Mn4InC2As (P-6m2)
functional: DFT-r2SCAN
field gradient Vzz (As): -9.75 ×10²¹ V/m²
field gradient's asymmetry (As): 0.00
quadrupole coupling size (As): 73.3 MHz
highest NQR line (As): 36.7 MHz

Sc6FeS2 (P-62m)
functional: DFT-r2SCAN
field gradient Vzz (Fe): 1.90 ×10²¹ V/m²
field gradient's asymmetry (Fe): 0.00
field gradient Vzz (S): -1.40 ×10²¹ V/m²
field gradient's asymmetry (S): 0.00
quadrupole coupling size (S): 2.35 MHz
highest NQR line (S): 1.17 MHz